DFT results

4H-SiC, B replacing C neighboring As replacing Si, 4H polytype, charge +1, spin 1/2, on the quasi-cubic site of C and the quasi-cubic site of Si, about C1 symmetry, nucleus: Si with 4 C at 1.88 to 1.90 Å, 4.75 Å from the atom with the most spin
functional: DD-PBE0 on HSE06 geometries
remark: probably depends on the cell's size
Voronoi atomic spin population ρ: 0.011 electrons

tetragonal ZrSiO4 (#141), vacancy on the O sublattice neighboring P replacing Si, charge 0, spin 1/2, about Cs symmetry, nucleus: Si with 4 O at 1.63 Å, 3.62 Å from the atom with the most spin
functional: hybrid DFT (HSE06)
Voronoi atomic spin population ρ: 0.006 electrons
l = 0 projected spin population in the atom's PAW sphere: 0.003 electrons
PAW-sphere p spin population of the atom: 0.002 electrons
integrated d spin density inside the atomic PAW sphere: 0.001 electrons

HfZrO4 (#7), interstitial H atom neighboring Ta replacing Hf, polar orthorhombic phase, Hf and Zr in alternate (001) planes, charge +1, spin 1/2, about C1 symmetry, nucleus: Hf with 7 O at 2.08 to 2.21 Å and 1 H at 2.44 Å, 3.85 Å from the atom with the most spin
functional: DD-PBE0 on HSE06 geometries
remark: this charge is never the stable one
Voronoi atomic spin population ρ: 0.005 electrons

wurtzite GaN, Zn replacing Ga neighboring Fe replacing Ga, charge 0, spin 2, about C1 symmetry, nucleus: Fe with 4 N at 1.87 to 1.95 Å, part of the defect and with the most spin
functional: PBEsol on HSE06 geometries
Voronoi atomic spin population ρ: 3.262 electrons

hexagonal La2O3, vanadium replacing La, charge 0, spin 1, about C3v symmetry, nucleus: V with 4 O at 1.91 to 1.97 Å, part of the defect and with the most spin
functional: DD-PBE0 on HSE06 geometries
Voronoi atomic spin population ρ: 1.857 electrons

monoclinic HfO2, Ta replacing Hf neighboring Sc replacing Hf, charge +1, spin 1/2, about C1 symmetry, nucleus: Hf with 7 O at 2.04 to 2.24 Å, 2.24 Å from the atom with the most spin
functional: r2SCAN on HSE06 geometries
Voronoi atomic spin population ρ: -0.012 electrons

tetragonal SrTiO3 (#140), Mo replacing Ti, charge 0, spin 1, about C4h symmetry, nucleus: Ti with 6 O at 1.88 to 1.99 Å, 3.9 Å from the atom with the most spin, mean of 2 alike
functional: r2SCAN on HSE06 geometries
remark: some of the distortion may be the host's own
Voronoi atomic spin population ρ: 0.087 electrons

α-quartz SiO2 (#154), Cd replacing Si, charge -1, spin 1/2, about C1 symmetry, nucleus: Si with 4 O at 1.57 to 1.64 Å, 4.13 Å from the atom with the most spin
functional: r2SCAN on HSE06 geometries
Voronoi atomic spin population ρ: 0.001 electrons